Simulation summary

A Zn atom (bonded to 4 O and 1 H; to 5 O without the defect; 1.74 Å from the defect) at an O vacancy holding one H (charge -1; as H on metal; the missing O was bonded to 1 In, 1 Ga and 2 Zn; nearest metals Zn at 1.7 Å, Ga at 2.0 Å, Zn at 2.3 Å, In at 2.5 Å and Zn at 3.2 Å) in amorphous InGaZnO4 with a low mass density of 4.75 g cm⁻³ was studied in r2SCAN (remark: such values missed their lab check; a learned potential made the glass; it may ionize in a larger cell; metals trap two of the electrons, and in HSE06 such forms are almost never as stable as charge +1), where its quadrupole coupling C_Q of ⁶⁷Zn equals 13.3 MHz and its field-gradient asymmetry η equals 0.70.